DFT results

When AgYBaTe3 (Cmcm, No. 63) is calculated with PET-OMat-S (machine-learned potential), the energy of formation is -1.27 eV per atom.
When CaGeO3 wollastonite (P-1, No. 2) is calculated with WC (remark: doubtful: it includes the strain energy of another functional's geometry), the energy of formation is -2.34 eV per atom. Experimentally, CaGeO3 (P-1) has a formation enthalpy of -1285.3 kJ/mol (triclinic, 298 K).
We ran DFT (r2SCAN) on GaPd2BaSb (P4/nmm, No. 129) and found that its energy of formation is -0.80 eV per atom.
We ran WC on ZrScSe (P4/nmm, No. 129) (remark: doubtful: it includes the strain energy of another functional's geometry) and found that its energy of formation is -1.10 eV per atom.